- Li2BrI (Cm), Se on the Br site (site 1 of 2), 1 in 12: LDA total magnetization of the cell 1 μB, highest spin magnetic moment among all atomic sites 0.313 μB
- ZrNi4In (F-43m), Cd substituting for In, 1 in 4: rev-vdW-DF2 (remark: doubtful: it includes the strain energy of another functional's geometry) substitution energy 0.09 eV
- RbEuO2 (R-3m), neutral Eu self-interstitial, 28-atom cell, from the pure elements: PET-OMat-S (machine-learned potential) ΔEf -0.40 eV
- SnGeSSe3 (Cm), 2D sheet, 2 layers: LDA (remark: doubtful) EA 5.58 eV
- Sc8CN3S3 (R-3m), neutral C-on-N antisite, 60-atom cell, from the pure elements: r²SCAN ΔEf 2.16 eV
- Au3Sb2(11-20) slab (R-3m), 7.9 Å film: vdW-DF3-opt1 (remark: doubtful: it includes the strain energy of another functional's geometry) surface energy per unit area 0.86 J m-2
- Mg3RhPt2(10-10) slab (P-3m1), 3.8 Å film: optB88-vdW (remark: doubtful) density of electronic states g(E) within roughly 0.2 eV on either side of the Fermi level 0.789 states/eV per atom
- HfZr5N5(100) slab (C2/m), 9.6 Å film: r2SCAN+SOC (remark: doubtful) density of electronic states g(E) within roughly 0.2 eV on either side of the Fermi level 0.459 states/eV per atom
- Cs3BP2(110) slab (C2/c), 13.2 Å film: LDA EA 0.79 eV
- Sc2Pd2Ge (C2/c): HSE06 (remark: doubtful: it includes the strain energy of another functional's geometry) E_f -1.04 eV atom⁻¹
- Yb3Ag2HgGe3 (Amm2): r²SCAN (remark: doubtful) a-axis lattice constant 4.271 Å, b-axis lattice constant 12.35 Å
- HfRh4Zn2Al (P4/mmm), Pt on the Rh site, 1 in 16: BEEF-vdW substitution energy -0.12 eV
- Ga2Se2Te (Cc), neutral Te vacancy, 40-atom cell: r²SCAN computed largest energy gap near the Fermi level 1.203 eV, computed highest occupied to lowest unoccupied eigenvalue gap 1.203 eV
- Y3LuSi4 (Cm): r²SCAN polycrystalline transverse sound velocity 3.622 km s⁻¹, Debye temperature from elastic wave velocities 429.8 K
- ilmenite-type MgGeO3 (R-3), Na on the Mg site, 1 in 8: r2SCAN+D3(BJ) total magnetization of the cell 1 μB, highest spin magnetic moment among all atomic sites 0.116 μB
- NaGeBiTe3 (P3m1), neutral Bi self-interstitial, 24-atom cell: PBEsol (remark: doubtful: the moment doesn't fit the electron count, so bands are partly filled on this k-mesh) total magnetization of the cell 0.532 μB, highest spin magnetic moment among all atomic sites 0.079 μB
- Ag2GeO3 (Cmc21), (100) surface, 14.5 Å film: r²SCAN surface energy per unit area 0.35 J m-2
- VMoGe4 (Cmme): PET-OMat-S (machine-learned potential) E_f -0.13 eV atom⁻¹
- HgZn3Se4(11-20) slab (P3m1), 10.1 Å film: PBEsol surface energy per unit area 0.26 J m-2
- BaAu4In6 (P-6m2), Ag on the In site (11-fold site), 1 in 18: r²SCAN a-axis lattice constant 8.108 Å, lattice parameter c 4.507 Å, mean distance between the dopant and its 11 nearest neighbours 3.082 Å, relative variation of the volume per atom -0.790 %
- KInGe2O6(001) slab (C2/c), 8.2 Å film: MACE-MPA-0 (machine-learned potential) surface energy per unit area 0.98 J m-2
- Sc2InAlN4 (Pmm2), C on the N site (site 1 of 8), 12.5% C: r²SCAN a-axis lattice constant 3.142 Å, b-axis lattice constant 4.506 Å, lattice parameter c 12.66 Å, mean distance between the dopant and its 6 nearest neighbours 2.245 Å, relative variation of the volume per atom 1.338 %
- Ba2AuZn3 (Fmmm), Cd substituting for Au, 1 in 4: PET-OMat-S (machine-learned potential) substitution energy 0.88 eV
- Ba3Ag2Sn2 (C2/m): r²SCAN atomic volume 35.7 Å3/atom